| Formula | Case | Theory | Remark | Result |
|---|---|---|---|---|
| substrate-free HfO₂ film with a thickness of 5 cation layers, cut parallel to the (111) plane of the polar Pca21 crystal | polar c axis, coverage of 1 H₂O per 45 Å² on each face | one-shot HSE06 on r2SCAN+rVV10 orbitals and geometries | the same calculation in r2SCAN+rVV10 missed its lab check; includes the effect of the field from its faces' net charge | ΔE_ads per H₂O vs. the bare slab (exothermic if negative) -1.473 eV |
| a free-standing (001) film of 8 cation layers cut from polar orthorhombic (Pca21) Hf0.5Zr0.5O2 | polar axis c, Hf and Zr in alternate planes, with 2 × (O replaced by 2 F) on each face per 26 Å² cell, faces named by its polarization as cut | PBEsol on r2SCAN+rVV10 geometries | not checked against measurements; the film left that phase as it relaxed, and what it became depends on the search; rough, as the bare film leaves this phase | substitution energy per O replaced with 2 F, relative to the clean slab, with HF as reactant and H₂O as by-product (negative if exothermic) -2.510 eV |
| a free-standing (011) film of 8 cation layers cut from polar orthorhombic (Pca21) ZrO2 | polar axis c, with 1 × (O added as a peroxide) on each face per 38 Å² cell, faces named by its polarization as cut | LDA on r2SCAN+rVV10 geometries | not checked against measurements; the film left that phase as it relaxed, and what it became depends on the search; rough, as the bare film leaves this phase | energy of the peroxide-bearing film minus that of the bare film and the O₂ consumed, per added O -0.278 eV |
| a free-standing (0001) film of 3 cation layers cut from wurtzite (P63mc) AlN | 2×2 cell, with 3 × (OH⁻ added on the positive face and H⁺ added on the negative face) per 33 Å² cell | r2SCAN+rVV10 | not checked against measurements; rough, as the bare film leaves this phase | E_ads per charge pair put on the faces of the bare film by taking up H₂O (negative if favourable) -2.954 eV |
| isolated slab of 4 cation layers cleaved from bulk rutile TiO₂ (P42/mnm) along the (110) plane | 2 by 1 cell, each surface having taken up 2 NH₃ for every 38 Å² | r2SCAN+rVV10 | - | ΔE_ads per NH₃ vs. the bare slab (exothermic if negative) -0.947 eV |